crystal, symmetry, system, functional, remark, result
Sr₃CoC₃N₃, #176, "Fe_Co, 1/4 substitution", DFT-LDA, -, total magnetization of the cell 0.925 μB; maximum site-projected spin moment 0.064 μB
SrGa₂B₂O₇, #155, "Ge_Ga, doped with 25% germanium", TASK, doubtful, total magnetization of the cell 1 μB
BaAl₂O₄, #182, "As_O (5-fold site), doped with 3.12% arsenic", r2SCAN meta-GGA, -, total magnetization of the cell 1 μB; maximum site-projected spin moment 0.438 μB
stannite Cu₂HgSiTe₄, -, "Nb_Hg, 1/5 substitution", r²SCANh, "doubtful: a missing or small moment may come from starting with too little spin, or none", total magnetization of the cell 1 μB; maximum site-projected spin moment 1.335 μB
tetragonal perovskite PbTiO₃, -, "P_Ti, 1/8 substitution", r2SCAN meta-GGA, doubtful, total magnetization of the cell 1 μB
LiBaBO₃, #14, "Pb_Li, 1/4 substitution", TASK, -, total magnetization of the cell 0.999 μB; maximum site-projected spin moment 0.296 μB
CaFeTeO6, P312, "neutral H interstitial, 27-atom cell", DFT-LDA, "doubtful: the moment doesn't fit the electron count, so bands are partly filled on this k-mesh", total magnetization of the cell 5.515 μB; maximum site-projected spin moment 1.599 μB
beta-Ca₃N₂, -, "Ag_Ca, 1/18 substitution", GGA-PBEsol, -, total magnetization of the cell 1 μB; maximum site-projected spin moment 0.149 μB
Fe₃Al, #225, "Ge_Al, 1/8 substitution", MVS, doubtful, total magnetization of the cell 61.54 μB
LiAgAl2Se4, I-4, "Sn substituting for Al (site 2 of 2), 1 in 8", r2SCAN meta-GGA, -, total magnetization of the cell 1 μB; maximum site-projected spin moment 0.171 μB
In₂GaAl₄P₇, #44, "V_In⁰, supercell size: 28 atoms", PBEsol+SOC, doubtful, total magnetization of the cell 1.009 μB
3R beta-CuCNS, #160, "Ti_Cu, 1/16 substitution", r2SCAN meta-GGA, -, total magnetization of the cell 3 μB; maximum site-projected spin moment 1.428 μB
zircon-type BiVO₄, -, "Ag_V, 1/6 substitution", WC, "doubtful: the moment doesn't fit the electron count, so bands are partly filled on this k-mesh", total magnetization of the cell 1.111 μB; maximum site-projected spin moment 0.265 μB
D03 Fe₃Ge, -, "Si_Ge, 1/8 substitution", r²SCAN+rVV10, doubtful, total magnetization of the cell 55.54 μB
MgCd₃Te₄, #6, "substitutional vanadium impurity at the Cd site (site 3 of 3), 1/12 substitution", r2SCAN meta-GGA, -, total magnetization of the cell 3 μB; maximum site-projected spin moment 2.677 μB
InAl₄P₂As₃, #119, "Zn_In, 1/5 substitution", MS0, doubtful, total magnetization of the cell 0.337 μB; maximum site-projected spin moment 0.020 μB